Computed values

formula & space group & system & functional & displacement of In from the lattice site [Å] \\
\hline
wurtzite ZnO & P63mc & In on Zn's site, charge +1 & r2SCAN & 0.03 \\